We ran r2SCAN+rVV10 on the etch step (*Ge)(*GeH)(*Si)SiH + Cl2(g) → (*Ge)(*GeH)SiHCl + *SiCl (Cl2 breaking the Si-Si back bond) on (100)-oriented Si0.5Ge0.5 with a 2×1 surface whose dimer atoms each carry one H (initial d(Si–H) = 1.49 Å, d(Si–Si) = 2.36 Å, d(Si–Ge) = 2.40 and 2.45 Å at the reacting Si, 2.36 Å bond cleaved, 1.22 nm² supercell) (remark: not checked against measurements; one random arrangement of the alloy) and found that its product energy minus the sum of the isolated reactant energies is -2.28 eV.

When an In atom (bonded to 6 O; 2.63 Å from the defect) at interstitial H (charge -1; as a hydroxyl; nearest metals In at 2.6 Å, In at 2.6 Å, Ga at 2.7 Å, Ga at 2.8 Å and Ga at 3.0 Å) in amorphous In-Ga-Zn-O (In:Ga:Zn = 1:2:1) is calculated with HSE06 on r2SCAN geometries (remark: such values missed their lab check, which had only other elements; a learned potential made the glass; metals trap two of the electrons, and in HSE06 such forms are almost never as stable as charge +1; includes a lasting rearrangement of the glass), the ¹¹⁵In NQCC (C_Q) is -173 MHz.

We ran DFT-r2SCAN on dissolved Ni in RhSi (Pnma) (rich limits set by the pure elements or spontaneous vacancies, ignoring other compounds) (remark: not checked against measurements) and found that its activation energy for interstitial diffusion at equilibrium under Rh-rich conditions, referenced to the most stable site is 2.17 eV and its activation energy for interstitial diffusion at equilibrium under Si-rich conditions, referenced to the most stable site is 3.86 eV.

We ran LAK on r2SCAN geometries on an O atom (bonded to 4 Ga; 3.28 Å from the defect) at interstitial H (charge -1; as a hydroxyl; nearest metals Ga at 2.4 Å, Ga at 2.4 Å, Ga at 2.5 Å, In at 2.6 Å and Ga at 3.1 Å) in amorphous ternary oxide containing indium and gallium in a mole ratio of 1 to 2 (remark: such values missed their lab check; a learned potential made the glass; metals trap two of the electrons, and in HSE06 such forms are almost never as stable as charge +1; includes a lasting rearrangement of the glass) and found that its ¹⁷O quadrupolar coupling constant C_Q is -2.82 MHz.

We ran HSE06 on r2SCAN+rVV10 geometries on antipolar orthorhombic (Pbca) HfO2 with N on 3.12% of the anion sites and F on 3.12% of the anion sites (no applied stress or strain, modeled with a Hf32O60N2F2 cell) (remark: not checked against measurements) and found that its energy above the polar orthorhombic phase (Pca2_1) is -12.3 meV per formula unit.

When diffusion of the pair of substitutional Ni and a vacancy on Ti sites along the (131) twin boundary in C54 TiSi2 (cell setting with a < b < c) is calculated with RPBE (remark: not checked against measurements; a path might leave an antisite behind; a lower path may exist), the migration barrier along [10-1] is 3.25 eV, the Ea for in-plane migration perpendicular to [10-1] is 4.02 eV, the minimum migration barrier over directions, relative to the bulk value is -0.49 eV and the migration barrier in the easiest direction minus the bulk's, plus the segregation energy is -1.83 eV.

When the etch step *Al + *NH2 + HBr(g) → *Al-Br + NH3(g) (HBr turning NH2 into NH3; once the site has reacted with 1 HBr) on (10-10) face of AlN with one F adsorbed on each topmost Al site and one H on each topmost N site (lateral cell size: 0.93 nm²) is calculated with HSE06-D3(BJ)//r2SCAN+rVV10 (remark: includes the relief of any strain from the step before; the reference surface relaxed to a lower form), the calculated electronic band gap of the thin slab model at the end of the step, including surface states, with any evolved gas removed is 4.90 eV, the vacuum-referenced energy of the slab's highest occupied state after reaction and desorption of any volatile product is -8.45 eV and the lowest unoccupied eigenvalue of the reacted slab, referenced to the vacuum level, with no gas-phase products present is -3.54 eV.

When the reaction Ni(iPr-amd)2* → Ni(iPr-amd)* + iPr-amd* on Ni/Si-terminated NiSi(111) precovered with 3.9 I per nm² (1.54 nm² cell, iPr-amd: N,N'-diisopropylacetamidinate) is calculated with RPBE//rev-vdW-DF2 (remark: the surface itself rearranges; the layer rearranges into a higher form than its reference, and a lower one may exist; close to its periodic image, so may depend on the cell's size; the path may rise further; a lower path may have been missed; getting through the layer probably has a higher barrier; only an estimate, as no saddle converged; the reactant is unbound in this method, so this means little), the reaction barrier measured from the adsorbed reactant is 3.37 eV.

When an O atom (bonded to 4 Zn; 3.21 Å from the defect) at interstitial H (charge +1; as a hydroxyl; nearest metals Zn at 2.2 Å, Zn at 2.3 Å, Zn at 2.4 Å, Zn at 2.5 Å and Zn at 2.6 Å) in amorphous ternary oxide containing indium and zinc in a mole ratio of 1 to 5 is calculated with HSE06 on r2SCAN geometries (remark: such values missed their lab check; a learned potential made the glass), the ¹⁷O quadrupolar coupling constant C_Q is 4.04 MHz.

We ran DFT (LDA) on Hf0.5Zr0.5O2 (orthorhombic, Pca21, polar) with 1.56% of the anions replaced by Se (zero stress, one Hf16Zr16O63Se SQS supercell, best unconstrained minimum-energy path found for switching 32 f.u.) (remark: not checked against measurements) and found that its transition-state energy for polarization switching, relative to the initial polar state is 46.4 meV per formula unit.

We ran DFT-r2SCAN on an Hf atom inserted into amorphous Ta40W35Si25 (initially placed in the largest voids and relaxed, averaged over sites) (remark: a learned potential made the glass) and found that its net Bader charge on Hf at the saddle point of the lowest-barrier jump is 1.04 e, its atomic volume of Hf from Bader analysis, saddle point of the easiest hop is 14.5 Å3, its local moment on the Hf atom at the top of the lowest migration barrier is 0 Bohr magnetons and its closest-atom distance from Hf at the transition state of the lowest-barrier diffusion hop is 2.55 Å.

When Ga on the Si site next to Cl on the C site (Ga_Si–Cl_C) in 4H-SiC (4H structure, charge state -2, defect point group C1) is calculated with PBEsol at r2SCAN's lattice, the minimum Cl-Si bond distance at the defect site is 2.191 Å.

We ran DFT-r2SCAN on wurtzite GaN with Li on 2.08% of the cation sites and Si on 4.17% of the cation sites (stress-free, one quasi-random Ga45Si2LiN48 cell, lowest unconstrained path found for polarization reversal in 48 formula units) (remark: not checked against measurements) and found that its transition-state energy for polarization switching, relative to the initial polar state is 109.5 meV per formula unit.

When an H at an O vacancy site in amorphous In Al oxide with In and Al in the atomic ratio 2:1 (mean value over the sites) is calculated with HSE06 (relaxed in HSE06) + transition-state theory with r2SCAN prefactors (remark: a learned potential made the glass; not checked against measurements), the log10 rate constant (s⁻¹) at 100 °C for transfer of H from metal to oxygen forming OH, lowest-barrier path, charge state +1 is -0.3, the log10 rate constant (s⁻¹) at 250 °C for transfer of H from metal to oxygen forming OH, lowest-barrier path, charge state +1 is 3.5 and the log10 rate constant (s⁻¹) at 400 °C for transfer of H from metal to oxygen forming OH, lowest-barrier path, charge state +1 is 5.7.

When a surface Ti atom (bonded to 5 O, and to F of the adsorbate; 1.5 Å below the adsorbate-free surface's top heavy atom) beside reacted HF (split into F (on Ti) and H (on O)) on hydroxylated anatase TiO2(001), with 4.7 terminal OH per nm² (coverage 0.78 per nm²) is calculated with PBEsol ΔSCF on r2SCAN+rVV10 geometries (remark: its lab check passed, but had no case like this; the real surface's full reconstruction is left out; other products may be lower; less sure for a transition metal in a compound), the ΔEB(Ti 2p3/2) relative to the substrate line is 0.00 eV.

When the aqueous oxidation of the Si-Sb bond of SiH2(OH)-SbH2 (a cluster model of antimony-doped silicon) by H2SO5 (3 further explicit waters, etchant at 1 mol/L, its parts already together, one-step oxidation) is calculated with LC-ωPBE-D3(BJ)/SMD//B3LYP-D4 (remark: this method missed its lab check; the change with temperature is unreliable; a lower path may exist), the log10 of the pseudo-first-order Eyring rate constant per bond in s⁻¹ at 80 °C and 1 mol/L preassociated etchant is 1.7 and the log10 of the pseudo-first-order Eyring rate constant per bond in s⁻¹ at 130 °C and 1 mol/L preassociated etchant is 2.0.

We ran HSE06 at r2SCAN's lattice on a Ge monovacancy next to P on the Ge site (V_Ge–P_Ge) in α-quartz GeO2 (charge -1, C1 symmetry, local vibrational mode: the 2nd highest of 6 found about its light atoms, mainly a stretch of O-P) (remark: its lab check passed, but had no case like this; further local modes may be missing; may lie within the host's longitudinal optical band) and found that its mode frequency (harmonic) is 1034 cm-1.

When interstitial Cl in zinc-blende CdTe (F-43m) is calculated with r2SCAN+rVV10, the Bader charge of the Cl atom in charge state +1 is -0.58 e and the Bader charge of the Cl atom in charge state -1 is -0.73 e.

When the reaction SiH2SiH2* → 2 SiH2* on Ni-terminated δ-Ni2Si(100) (axes b < a < c) precovered with 13.4 Si per nm² (1.05 nm² cell) is calculated with optB88-vdW//rev-vdW-DF2 (remark: the same calculation in rev-vdW-DF2 missed its lab check on clean surfaces' barriers; the barrier may be too high, as the path starts above the reactants' lowest state; the saddle has no imaginary mode on a rigid slab), the reverse barrier height, Eb,rev, from products at infinite separation on the surface is 1.04 eV and the difference in gas-referenced transition-state energy between the covered and clean surfaces (covered − clean) is 1.74 eV.

When an O atom (bonded to 1 In and 2 Ga at 1.84 to 2.11 Å) (the higher in coupling of 2 such) in amorphous In-Ga-Zn-O (In:Ga:Zn = 2:3:1) (quenched, defect-free, sample ID 6) is calculated with DFT-r2SCAN (remark: such values missed their lab check; a learned potential made the glass), the ¹⁷O quadrupolar coupling constant C_Q is 4.30 MHz and the asymmetry parameter η of the electric field gradient tensor is 0.82.

We ran RPBE on rescaled PBEsol geometries on the step along [-12-10] on the (10-10) surface of Co (P63/mmc) (unreconstructed, terrace ending in a close pair of planes, one layer high, from the vicinal (20-21) surface with terraces 7.9 Å wide, lowest-energy edge termination in PBEsol, whose least coordinated atom is Co with 8 neighbours) (remark: the same calculation in r2SCAN+rVV10 missed its lab check) and found that its formation energy per step-edge period is 269 meV and its E_step per unit length is 107.1 meV/Å.

We ran DFT-r2SCAN on Zn2SnO4 (P4122) with Mo on 6.25% of the Zn sites (1.5×10²¹ cm⁻³) (periodic array of neutral dopants, site beside 6 O, at the undoped r2SCAN lattice, no spin-orbit coupling) (remark: not checked against measurements) and found that its shift of the lowest majority-spin VBM-derived level upon doping is -0.450 eV, its spectral weight carried by the lowest level split from the top of the valence band, for majority spin is 10 %, its change in energy with doping of the next-to-lowest level split from the top of the valence band, for majority spin is -0.090 eV, its majority-spin spectral weight of the second-lowest VBM sublevel is 43 %, its shift on doping of the third-lowest level into which the valence band edge splits, majority spin is 0.011 eV and its majority-spin spectral weight of the third-lowest split valence-band-edge level is 28 %.

When the nearest metal to an H on metal at an O vacancy holding one H (charge -1; with two electrons trapped on metals) in amorphous In-Ga-Zn-O (In:Ga:Zn = 1:3:2) is calculated with HSE06 on r2SCAN geometries (remark: such values missed their lab check; a learned potential made the glass; some sites may ionize in a larger cell; some sites include a lasting rearrangement of the glass; most sites are probably less stable than at charge +1), the average magnitude of C_Q(⁷¹Ga) over 15 such Ga sites is 20.4 MHz, the ⁷¹Ga QCC magnitude (C_Q), min. of 15 sites where the metal is Ga is 9.1 MHz, the maximum absolute ⁷¹Ga quadrupolar coupling constant C_Q among 15 sites where that atom is Ga is 32.8 MHz, the 1σ scatter in the magnitude of C_Q(⁷¹Ga) over 15 sites occupied by Ga is 7.7 MHz, the mean ⁷¹Ga NQCC magnitude C_Q, averaged over the 11 sites bonded to 3 O and 1 H is 22.2 MHz and the mean ⁷¹Ga NQCC magnitude C_Q, averaged over the 4 sites bonded to 4 O and 1 H is 15.5 MHz.

We ran r2SCAN+rVV10 on the reaction N-H* + Si(NCO)4 → N-Si(NCO)3* + HNCO (first ligand exchange) on β-Si3N4(0001) with 6.0 NH2 and 6.0 NH per nm² (1.50 nm² cell) (remark: this method missed its lab check on barriers) and found that its ΔE‡ relative to the adsorbed reactants is 0.24 eV, its relative energy of the TS (separated reactants = 0) is -0.45 eV, its reverse barrier from the adsorbed products is 0.60 eV and its overall ΔE‡ including the desorption step (greatest rise from any state to any that follows it) is 0.53 eV.

When the reaction SiH2(NEt2)2 → SiH2(NEt2)* + NEt2* (dissociative adsorption) on bare HfO2(-111) in the monoclinic phase (1.31 nm² simulation cell) is calculated with r2SCAN+rVV10, the d(Si-O) of the new bond, product is 1.64 Å and the d(N-Hf) of the new bond, product is 2.11 Å.

When Pt substituting for Dy in cubic Dy2O3 (substitutional on Wyckoff letter d (multiplicity 24), surrounded by 6 oxygen atoms averaging 2.28 Å away) is calculated with r2SCAN with HSE06 band edges (remark: a charge may not be stable), the zero-phonon line energy E_ZPL for capture of an electron by the defect with charge 0 is 2.84 eV, the reorganisation energy λ for electron capture by a centre of charge 0 is 1.42 eV, the average vibrational quantum for electron capture by a centre of charge 0 is 43 meV, the classical barrier for nonradiative electron capture in the 0 charge state is 0.35 eV and the emission bandwidth at 300 K for electron capture by a center of charge 0 is 0.71 eV.

We ran DFT-r2SCAN on F diffusion in fcc Cu (bulk) (remark: this method missed its lab check) and found that its overall diffusion activation energy (migration plus any defect formation) is 1.11 eV.

We ran DFT-HSE06 on a Zn monovacancy next to Al on the Ga site (V_Zn–Al_Ga) in monoclinic InGaZnO4 (P2/m, monoclinic) (ordered cations, spin moment of 1 μB in the -1 charge state and 0 μB in the -2 charge state) (remark: one charge is never the lowest (negative U)) and found that its ΔQ in the one-dimensional configuration coordinate diagram (-1/-2) is 3.80 amu^½ Å and its largest atom displacement on changing charge state, -1/-2 is 0.26 Å.

We ran transition-state theory with Eckart tunneling on r2SCAN-D4//ωB97X-D3(BJ) on the gas-phase protolysis AlH(CH3)2 + HBr → AlH(CH3)Br + CH4 (remark: the same calculation in ωB97M-V missed its lab check on rates) and found that its log10 of the high-pressure-limit rate constant (cm³ molecule⁻¹ s⁻¹) at 100 °C is -11.0, its log10 of the high-pressure-limit rate constant (cm³ molecule⁻¹ s⁻¹) at 200 °C is -11.4, its log10 of the high-pressure-limit rate constant (cm³ molecule⁻¹ s⁻¹) at 300 °C is -11.6 and its log10 of the high-pressure-limit rate constant (cm³ molecule⁻¹ s⁻¹) at 400 °C is -11.7.

We ran PBEsol on HSE06 geometries on N on the O site next to N on the O site (N_O–N_O) in cassiterite (SnO2) (net charge +2, spin quantum number 1, approx. C1 local symmetry) and found that its sum of N atomic spin populations is 1.50 electrons, its sum of O atomic spin populations is 0.33 electrons and its sum of Sn atomic spin populations is 0.17 electrons.

When a gain peak (mostly the antisymmetric C-H stretch of CH3 bonded to Zn) in the infrared difference spectrum (after less before, reacting groups only, field normal to the surface, 20 cm-1 line width) of the step Zn(CH3)2(g) + H* → ZnCH3* + CH4(g) (at a surface P atom; with one H on each dimer) on H-covered In0.5Ga0.5P(001) 2×2 surface (slab model with a cell area of 1.3 nm²) is calculated with r2SCAN+rVV10 (remark: not checked against measurements; the product may have lower forms), the height-matched single-line IR intensity gained per simulation cell is 1.4 km/mol.

We ran r2SCAN on HSE06 geometries on S on the O site next to Fe on the Ga site (S_O–Fe_Ga) in β-Ga2O3 (charge 0, spin 5/2, on the O site with 3 Ga at a mean 1.91 Å and the Ga site with 6 O at a mean 2.00 Å, about C1 symmetry, nucleus: O with 2 Ga at 1.83 to 1.93 Å and 1 Fe at 1.97 Å, 1.97 Å from the atom with the most spin) (remark: in a test radical the isotropic part was over 25% off the all-electron value) and found that its ¹⁷O isotropic hyperfine coupling constant is -17.3 MHz and its ¹⁷O anisotropic hfi parameter (A∥ − a)/2 is -2.71 MHz.